Within OFR2, InGaAs$_{2}$ in P3m1 (+0.8% isotropic strain within the (10$\bar{1}$0) plane) is found to have a volume of 25.5 Å³ per atom.
Within DFT-r2SCAN, Li2CaAg2P2 in R-3m is found to have a lattice constant a of 4.313 Å, a lattice constant c of 22.75 Å, a density of 4.508 g/cm³, a mean distance to the nearest neighbour of 2.603 Å, a shortest distance from Li to its first shell of neighbours of 2.541 Å and a longest distance from Li to its first shell of neighbours of 3.352 Å.
Within AM05, PdAuSn in F$\bar{4}$3m (at the lattice parameters of AgAuSn) is found to have a density of states within about 0.2 eV of the Fermi level of 0.499 states/eV per atom and a mean Fermi velocity of 8.755 10⁵ m/s.
Within r2SCAN+D3(BJ), TiPt$_{2}$S$_{4}$Te$_{2}$ in C2/m is found to have an energy of formation of -0.63 eV per atom.
Within CHGNet 0.3.0 (machine-learned potential), Zn$_{2}$Ge$_{2}$PAs$_{3}$ in P1 (uniaxial [100] strain of -1%) is found to have an energy relative to the unstrained cell of 0.195 meV/atom and a uniaxial stress, positive in tension of -0.283 GPa.
Within DFT-PBEsol, Cd6 S1 Se1 Te8 Zn4 in P1 (+1% biaxial strain parallel to (001), zero out-of-plane strain) is found to have a mean electron mass of 0.06 electron masses.
Si$_{3}$C$_{4}$ in C2/m ([100], [010] shear strain component = +1.5%) was studied in DFT-PBEsol, where its hole mass (harmonic mean over directions) equals 0.455 m_e, its energy relative to the unstrained cell equals 1.375 meV/atom and its shear stress equals 2.954 GPa.
Within GLLB-SC, Pb$_{2}$Ti$_{4}$O$_{9}$F$_{2}$ in C2/m (+2% equibiaxial strain in (010), other strain components zero) is found to have a mean electron mass of 1.90 electron masses.
MgTaRh2 in Fm-3m was studied in HSE12, where its calculated band gap equals 0.00 eV.
Within DFT-r2SCAN, SiGeS$_{4}$ in P1 is found to have a volume of 23.2 Å³ per atom.
Within DFT-r2SCAN, Cu$_{2}$Ga$_{2}$SiGeSe$_{8}$ in C2 is found to have a density of 5.034 g/cm³, a mean distance to the nearest neighbour of 2.361 Å, a lattice constant a of 7.945 Å, a lattice constant b of 10.44 Å, a lattice constant c of 7.944 Å and a β of the conventional cell of 90.00 °.
Within DFT-PBEsol, BaCaPb in P4/nmm (remark: without LO-TO splitting) is found to have a top optical phonon of 188 cm⁻¹.